Measurements on unstrained CdS (sphalerite, F-43m) find a band gap of 2.42 eV (298 K). When zinc-blende CdS in F-43m (-1.5% biaxial strain in the (001) plane, other dimensions held) is calculated with PBE, the calculated band gap is 1.1 eV.